Computed values

* a shorted capacitor of polar (Pca21) Hf0.5Zr0.5O2 (001) between O-ended RuO2(100) electrodes, 8 cation planes thick, ordered alloy, rutile RuO2 strained to fit the film, abrupt single-domain model, polarization counted from cubic fluorite, with 1/2 O added for each outermost cation at its top interface, polarized away from the top interface: RPBE on r²SCAN+rVV10 geometries (remark: not checked against measurements; the film became distorted at an interface; the reference film became distorted at an interface; includes any change in the interface's reconstruction) ΔE vs. stoichiometric interface (ref. O2, 0 K, no correction) 0.95 eV per O added
* metal-ferroelectric-metal stack of (111)-oriented Pca2_1 Hf0.5Zr0.5O2 and Ir(111) electrodes at zero bias, 6 cation planes thick, ordered alloy, fcc Ir strained to fit the film, abrupt single-domain model, polarization counted from cubic fluorite, with 1 O added for each outermost cation at its top interface, polarized away from the top interface: PBEsol on r²SCAN+rVV10 geometries (remark: not checked against measurements; includes any change in the interface's reconstruction) ΔE vs. stoichiometric interface (ref. O2, 0 K, no correction) -1.01 eV per O added